Simulation summary

m-ZrO2, aluminum–chlorine complex (Al_Zr–Cl_O), defect charge 0, O site with CN = 3, host d(O–Zr) = 2.05–2.16 Å by DFT-r2SCAN => Bader effective charge of an individual Zr atom at a distance of 3.3 Å from the defect center 2.62 e, Bader effective charge of an individual O atom at a distance of 3.3 Å from the defect center -1.36 e, Bader effective charge of an individual Zr atom at a distance of 3.5 Å from the defect center 2.60 e, Bader effective charge of an individual O atom at a distance of 3.6 Å from the defect center -1.30 e, Bader effective charge of an individual O atom at a distance of 3.8 Å from the defect center -1.35 e, Bader effective charge of an individual O atom at a distance of 3.9 Å from the defect center -1.30 e